1. α-quartz silicon dioxide, O_i-O_i associate, charge +1, spin 1/2, about C2 symmetry, nucleus: Si with 4 O at 1.60 to 1.62 Å, 3.59 Å from the atom with the most spin, mean of 2 alike: r2SCAN on HSE06 geometries Voronoi spin population of the atom 0.000 electrons
2. silicon, Cl_Si, charge +2, spin 1/2, about C2v symmetry, nucleus: Si with 3 Si at 2.31 to 2.32 Å, with the most spin, mean of 2 alike: PBEsol on HSE06 geometries (remark: another electronic state than HSE06's) Voronoi spin population of the atom 0.029 electrons
3. 4H-silicon carbide (P63mc), v_Si-H_i associate, 4H polytype, charge 0, spin 3/2, on the hexagonal site of Si, about C3v symmetry, nucleus: Si with 4 C at 1.85 to 1.89 Å, 1.85 Å from the atom with the most spin, mean of 3 alike: DD-PBE0 on HSE06 geometries (remark: a state with opposed spins is lower; not HSE06's ground state) Voronoi spin population of the atom 0.010 electrons
4. monoclinic hafnia, N_O-N_O associate, charge -1, spin 1/2, on the O site with 4 Hf at a mean 2.20 Å and the O site with 4 Hf at a mean 2.20 Å, about Ci symmetry, nucleus: Hf with 5 O at 2.05 to 2.26 Å and 2 N at 2.11 to 2.25 Å, 2.11 Å from the atom with the most spin, mean of 2 alike: HSE06 (remark: this charge is never the stable one) Voronoi spin population of the atom 0.001 electrons, PAW-sphere s spin population of the atom -0.001 electrons, p-orbital spin population in the atom's PAW sphere 0.001 electrons, N_d↑ − N_d↓ in the atom's PAW sphere 0.003 electrons